{"formula": "polar orthorhombic (Pca21) ZrO2 with La on 3.12% of the cation sites and Ta on 3.12% of the cation sites", "case": "stress-free, one quasi-random Zr30LaTaO64 cell, single domain, axis 1 the long one and 3 along the polarization as counted from fluorite", "xc": "DFT (r2SCAN)", "remark": "not checked against measurements", "stiffness matrix element C11 [GPa]": 328, "stiffness matrix element C22 [GPa]": 379, "stiffness matrix element C33 [GPa]": 367, "stiffness matrix element C23 [GPa]": 126, "stiffness matrix element C13 [GPa]": 96, "stiffness matrix element C12 [GPa]": 128}
{"formula": "monoclinic (P21/c) ZrO2 with La on 6.25% of the cation sites and Ta on 6.25% of the cation sites", "case": "stress-free, one quasi-random Zr28La2Ta2O64 cell", "xc": "DFT (PBEsol)", "mean static dielectric constant at fixed strain": 22.1, "smallest principal component of the clamped static dielectric tensor": 17.8, "middle principal static relative permittivity at fixed strain": 23.2, "highest principal component of the static clamped-strain permittivity": 25.4}